DFT (PBEsol) run on Mo5Ta3 (Cmmm, No. 65) finished: calculated bandgap = 0.00 eV